Simulation summary

BEEF-vdW on rescaled rev-vdW-DF2 geometries gives Ir in place of one Al atom in the top plane of the Al/Co-terminated CoAl(110) surface (remark: the same calculation in rev-vdW-DF2 missed its lab check on pure metals) a substitution energy of Ir for Al relative to bulk Ir and bulk Al of 1.61 eV and a solute segregation energy (zero at the corresponding site 4.1 Å deep, negative where this site is more stable) of -0.69 eV.
RPBE//r²SCAN+rVV10 predicts that the ligand transfer F* + BCl3 → Cl* + BFCl2, which hands Cl to a top Zn atom (originally bonded to 4 F and 1 O; already with 1 Cl in place of as many F) on fluorinated wz-ZnO(10-10), 11.9 F nm⁻² (1.34 nm^2 surface supercell) (remark: not checked against measurements; the surface is metastable, as it has a lower form) has an E_ads before reaction (negative = bound) of 0.96 eV, a reaction energy from the separated reactants to the separated products of -0.84 eV, a ΔE_rxn (separated reactants → adsorbed products, before desorption) of -0.42 eV and an energy of the desorbed gaseous product relative to its adsorbed state of -0.41 eV.
DFT-r2SCAN predicts that a Gd-for-Ga substitution in GaAl3P4 (P-43m) (chemically ordered alloy) has a net atomic charge of Gd from Bader analysis, defect charge state 0 of 1.73 e.
DFT-PBEsol gives the band of the wag of CH2 bonded to two C (mixed with the wag of CH2 bonded to C and N; bend of OH bonded to Si; the higher in wavenumber of 2 such; one mode per cell) at the reacting site after the step O-H* + SiMe3(NC4H8) → O-SiMe2(NC4H8)* + CH4 on alpha-cristobalite SiO2 (101) surface carrying 4.9 × 10¹⁴ single silanols/cm² (supercell cross-section 1.6 nm²) (remark: not checked against measurements; the product may have lower forms; rough, from few k-points) an infrared intensity per cell, sum of the two in-plane polarizations of 0.5 km/mol.
PW6B95-D3(BJ)//ωB97X-D3(BJ) predicts that the gas-phase reaction Al(CH3)2Cl + H2O2 → Al(CH3)(OOH)Cl + CH4 (remark: the same calculation in ωB97M-V missed its lab check on activation energies) has a singlet TS enthalpy relative to isolated reactants (T = 298 K) of -2.6 kJ mol⁻¹.
RPBE ΔSCF on r²SCAN+rVV10 geometries gives an I atom (in I3Ti; bonded to Ti, and to 3 W of the surface; one of 2 alike) of reacted TiI4 (split into I3Ti (on W) and I (on W)) on clean W(110) (θ = 0.88 nm⁻²) (remark: its lab check passed, but had no case like this; other products may be lower) a BE(I 3d5/2) relative to the Fermi edge with single-line experimental calibration of 620.47 eV.
optB88-vdW//rev-vdW-DF2 predicts that the formation of HCOO* and H* from HCOOH* on the Ru(0001) slab with Cp preadsorbed at a surface density of 1.9 nm⁻² (cell cross-section 1.59 nm^2) (remark: the same calculation in rev-vdW-DF2 missed its lab check on clean surfaces' barriers; any barrier to entering the layer is left out) has an apparent activation barrier, referenced to the gas-phase reactant of -0.66 eV.
DLPNO-CCSD(T)/CBS//B3LYP-D4 plus ωB97M-V/SMD solvation predicts that HF + Hf(OH)3(OHfF3) → HfF4 + Hf(OH)4 (in water) (1 M in pure H2O, no dissociation, no explicit solvent waters) (remark: checked against only a few measurements; the continuum hydrates HF too weakly) has a free-energy change ΔG from reactants to products at 25 °C of -25.4 kJ mol⁻¹.
transition-state theory on rev-vdW-DF2//r²SCAN+rVV10 gives the reaction H2 → H* + H* (dissociative adsorption) on clean TiO2(110) surface of rutile (periodic surface cell, 1.15 nm²) (remark: r2SCAN+rVV10 missed its lab check on barriers; sensitive to the slab's thickness) a log10 of the rate in s⁻¹ per unoccupied site for gas-phase reactant at 1 Torr crossing the barrier at 100 °C of -6.0, a log10 of the rate in s⁻¹ per unoccupied site for gas-phase reactant at 1 Torr crossing the barrier at 200 °C of -4.0, a log10 of the rate in s⁻¹ per unoccupied site for gas-phase reactant at 1 Torr crossing the barrier at 300 °C of -2.7 and a log10 of the rate in s⁻¹ per unoccupied site for gas-phase reactant at 1 Torr crossing the barrier at 400 °C of -1.8.
r²SCAN + T-matrix and Boltzmann transport gives a substitutional W impurity in c-Si (1 × 10²⁰ cm⁻³ defects in the -1 charge state, 1 unpaired electron each, at 300 K in the relaxation time approximation, excluding scattering by free carriers) (remark: this method missed its lab check on dopants that give free carriers; leaves out scattering by the defect's spin or reorientation; sensitive to a small gap between the defect's levels) a frequency below which phonons contribute 50% of κL of 3.1 THz and a mean free path below which phonons carry 50% of the heat of 84 nm.
ωB97M-V//ωB97X-D3(BJ) gives the gas-phase addition Mo((CH3)3CN)2Cl2 + H2 → MoH((CH3)3CNH)((CH3)3CN)Cl2 (remark: not checked against measurements) a singlet TS enthalpy relative to isolated reactants (T = 298 K) of 143.6 kJ mol⁻¹.
r²SCAN+rVV10 gives one H2O molecule on free-standing monolayer h-BN with a triangular 16-atom hole (ten B and six N) whose 12 rim atoms are replaced by O (two-sided asymmetry of the relaxed defect, with one side defined as upper) a zero-point contribution to the permeation TS energy with respect to the isolated gas-phase species of 0.078 eV.
DFT-HSE06 gives the Zr-Zn pair (Zr(Al)–Zn(Al)) in alpha-Al2O3 (defect charge +1, electron spin 1/2, point symmetry ~C1) a spin population summed over all Al atoms of -0.02 electrons, a spin population summed over all O atoms of 1.00 electrons, a spin population summed over all Zn atoms of 0.02 electrons and a spin population summed over all Zr atoms of 0.00 electrons.
G0W0@ωB97X-D3(BJ)//ωB97X-D3(BJ) predicts that gaseous FeF (name: iron monofluoride) (remark: not checked against measurements; a ground state's spin is unsure) has a binding energy of occupied level 7, counted from the highest, with levels of like energy grouped of 14.5 eV, a binding energy of occupied level 8, counted from the highest, with levels of like energy grouped of 15.4 eV, a binding energy of occupied level 9, counted from the highest, with levels of like energy grouped of 16.3 eV and a binding energy of occupied level 10, counted from the highest, with levels of like energy grouped of 34.8 eV.
DFT (LDA) predicts that a rock-salt MgO supercell with 1 of its 16 Mg atoms replaced by Cd (zero stress, Im-3m, pseudocubic axes a ≤ b ≤ c) (remark: the same calculation in r2SCAN+rVV10 missed its lab check) has an ω_soft (E ∥ a) of 342 1/cm, a soft-mode frequency ωs in the b direction of 342 1/cm, a soft-mode frequency along the c axis of 342 1/cm, a soft-mode dielectric strength normalised to the sum over all polar phonons (E ∥ a) of 0.29, a proportion of the ionic dielectric response along b arising from the soft phonon of 0.29 and a fraction of the c-axis ionic permittivity due to the soft mode of 0.29.
r²SCAN+rVV10 gives aluminum and tantalum co-doped ZrO2, antipolar orthorhombic phase (Pbca), at 6.25% and 6.25% of cation sites, respectively (on a (001) polar-phase template at +2% epitaxial strain, in its own energetically favored orientation, one Zr28Al2Ta2O64 quasirandom configuration) (remark: not checked against measurements) a shortest pseudocubic lattice parameter of 4.911 Å, a middle pseudocubic lattice parameter of 5.120 Å and a largest pseudocubic lattice parameter of 5.378 Å.
r²SCAN+rVV10 gives a Hf atom (bonded to 4 Cl, and to O and N of the surface) of intact adsorbed HfCl4 on amino-functionalized (001) facet of monoclinic-phase HfO2, carrying 3.8 NH2 bridges and 3.8 OH bridges per nm² (θ = 0.95 nm⁻²) (remark: the surface is metastable, as it has a lower form) a distance from Hf to its nearest bonded Cl neighbour of 2.35 Å, a length of the longest hafnium–chlorine bond of 2.48 Å, a r(Hf_ads–O_surf) of 2.05 Å, a r(Hf_ads–N_surf) of 2.59 Å and a z coordinate relative to the highest non-hydrogen atom of the slab without adsorbate of 1.6 Å.
DD-r²SCAN gives Cr on Sn's site in rutile SnO2 (P42/mnm) (in its lowest form at each charge) (remark: the supercell may bias an open shell's anisotropy; not checked against measurements) a biaxial strain coefficient of the formation energy ((001) plane, tensile strain positive) in charge state -1, Fermi energy at the valence-band maximum of 40 meV/% and a dE_f/dε (uniaxial stress ∥ [100], tensile ε > 0, q = -1, EF = E_VBM) of 8 meV/%.
r²SCAN-D4//ωB97X-D3(BJ) predicts that gaseous FeCpEt(CO)2 (name: dicarbonyl(cyclopentadienyl)(ethyl)iron) (remark: not checked against measurements) has a vertical ionization energy of 7.64 eV, an adiabatic ionization potential of 7.37 eV and a vertical detachment energy (VDE) of the anion of 0.97 eV.
r²SCAN+rVV10 predicts that CO2 adsorbed on θ-TaN(0001) terminated by a complete layer of NH at the sites of the next N (coverage 1.12 × 10¹⁴ cm⁻², molecular state) (remark: an idealized termination) has a min. nonbonded d(O···H), O in adsorbate, H in surface of 2.44 Å and a largest C-O bond length change upon adsorption of 0.001 Å.
optB88-vdW//rev-vdW-DF2 predicts that N2H4/Mo(110) with 2.3 acac nm⁻² preadsorbed (1.75 nm² cell, acac: acetylacetonate) (remark: the same calculation in rev-vdW-DF2 missed its lab check on clean surfaces; the layer has a lower arrangement that the search missed) has a chemisorption or physisorption energy (negative if bound) of -1.81 eV.
HISS predicts that C on O's site next to interstitial H in β-Ga2O3 (C2/m) (on the O site with 3 Ga neighbours at a mean 1.91 Å, net spin 1 μB at charge +2 and 0 μB at charge +1, in a metastable form at charge +1) (remark: it has rearranged away from the named sites; one charge is never the lowest (negative U); the host also self-traps holes; such values missed their lab check) has a vertical luminescence energy for valence-band hole capture, initial defect charge +1 of 0.94 eV and a vertical photoionization energy for hole emission from charge state +2 of 4.85 eV.
DFT-r2SCAN gives interstitial H near the interface of SiO2 on 4H-SiC(1-100) (5.6 Å into the 4H-SiC from interface 2, bonded to 1 C at charge +1, bonded to 4 Si at charge -1, Fermi level at the VBM of 4H-SiC, against H2 molecules) (remark: one site in one model; not checked against measurements) a formation energy of the defect with charge q = +1 of 1.07 eV, a formation energy of the defect with charge q = 0 of 2.99 eV and a formation energy of the defect with charge q = -1 of 3.76 eV.
PBE0-D3(BJ)//ωB97X-D3(BJ) predicts that the gas-phase reaction WO(NH2)3F + NH3 → WO(NH2)4 + HF (remark: the same calculation in ωB97M-V missed its lab check on transition metals' reaction enthalpies) has an enthalpy of reaction at 298 K of 109.5 kJ mol⁻¹.